Calculated properties

| Compound | System | Functional | Remark | Result |
|---|---|---|---|---|
| Zn_Hf defect near the interface between amorphous HfO2 and the amorphous InGaZn4O7 beneath it | 4.7 Å from interface 1 in a-HfO2, coordinated by 7 O | HSE06 | one site in one model; shallow levels aren't counted; its depth differs with its charge | equilibrium charge state for EF = E_VBM of a-InGaZn4O7 0.00 e; q at EF = E_CBM of amorphous InGaZn4O7 -2 e |
| Cu (fcc) sigma-3 (112)[1-10] symmetric tilt grain boundary containing Mn | most compressed Cu substitutional site, solute coverage 1/0.63 nm⁻² | r²SCAN | this method missed its lab check | segregation energy relative to a substitutional site in bulk Cu (negative = favorable segregation) 0.21 eV |
| aqueous cleavage of the Si-O bond of Si(CH3)2-O in the ring Si(CH3)2O(SiH2O)2 (a cluster model of a low-k organosilicate) by water (helped by H3PO4) | 3 extra explicit H2O, [etchant] = 1 M, direct route, no adduct | ωB97M-V/SMD//B3LYP-D4 | this method missed its lab check | gas-phase electronic component of the free-energy barrier at 25 °C 14.2 kJ mol⁻¹; ΔΔG‡_solv (continuum model, 25 °C) 19.2 kJ mol⁻¹; ZPE contribution to ΔG‡ at 25 °C 3.4 kJ mol⁻¹; thermal correction to ΔH‡ at 25 °C (ZPE not included) -0.9 kJ mol⁻¹; −TΔS contribution to ΔG‡ at 25 °C 57.3 kJ mol⁻¹ |
| S_Ni defect at the Σ9 (221)[1-10] symmetric tilt GB in CsCl-type NiAl | 1.35 at/nm² of solute | LAK + Landauer transport | the same calculation in r2SCAN missed its lab check on pure metals' clean boundaries; a lower structure may exist; may not be converged | change in specific resistance relative to the clean grain boundary 0.1 fΩ m²; specific resistance 1.28 fΩ m²; mean probability of electron backscattering at the interface 57.5 %; Landauer conductance per unit area 0.4497 ×10¹⁵ S/m² |